DFT results

Compound	Space group	Functional	Calculated E$_{g}$ [eV]
SrMg2Ga2N4	Cm	GW (G0W0 from r2SCAN)	3.33
hexagonal MoW$_{2}$Te$_{2}$S$_{4}$	P$\bar{6}$m2	HSE06	0.18
trigonal potassium ruthenium indium hydride (KRuInH$_{6}$)	P312	HSE06	3.32
orthorhombic cesium hafnium oxide (Cs$_{2}$HfO$_{3}$)	Cmcm	HSE06	5.43
tetragonal GaAsO$_{4}$	I$\bar{4}$	HSE06	5.69
monoclinic CeK$_{2}$I$_{4}$Cl$_{2}$	C2/m	HSE06	1.74
hexagonal strontium palladium germanide (SrPdGe)	P$\bar{6}$m2	HSE06	0.00
YbPtH4	Cmcm	HSE06	0.00
tetragonal lithium calcium molybdenum fluoride (Li$_{2}$CaMoF$_{8}$)	I$\bar{4}$	HSE06	3.59
CuTi4Se8	F-43m	HSE06	0.00
monoclinic lithium calcium iridium oxide (LiCa$_{2}$IrO$_{6}$)	P2$_{1}$/c	r²SCAN	0.00
orthorhombic sodium gallium fluoride (NaGaF$_{4}$)	Pbcn	HSE06	7.88